compound; space group; case; functional; min. optical phonon freq. at Γ (imag. as negative) [cm⁻¹]
Sr3TiAl2O9; P-3m1; -; SG4; 127.4
ordered Ta₀.₅Nb₂.₅Ir; I4/mmm; -; GGA-PBEsol; 51.51
BaCaIrLa₂; P4/mmm; -; PET-OMAD-S (machine-learned potential); 48.93
eta-AuSn₄; Ccce; under biaxial strain of -0.8% in the (010) plane; GGA-PBEsol; 32.79